Computed values

Crystal	Symmetry	Method	net magnetic moment μ [μ_B/atom]
trigonal Al2Mg3Li2Te2Se5	P-3m1, No. 164	r2SCAN+rVV10	0.00
Cs3TeSe	P-6	r2SCAN+rVV10	0.00
orthorhombic TaTiB3	Cmcm, No. 63	DFT-PBEsol	0.00
rhombohedral Mg10Al3O4(NH)2(CN2)8F	R3m, No. 160	r2SCAN+rVV10	0.00
tetragonal Ca2SrO3	I4/mmm, No. 139	HSEsol	0.00
monoclinic LiC6H4O3N·H2O	P21/c, No. 14	r2SCAN+D4	0.00
monoclinic Ga2S3	-	DFT-HSE06	0.00
triclinic SbB3N3F3	P1, No. 1	r2SCAN+rVV10	0.00